{"compound": "titanite-type CaGe2O5", "space_group": "C2/c", "method": "MACE-MPA-0+D3(BJ) (machine-learned potential)", "formation energy [eV per atom]": -2.3}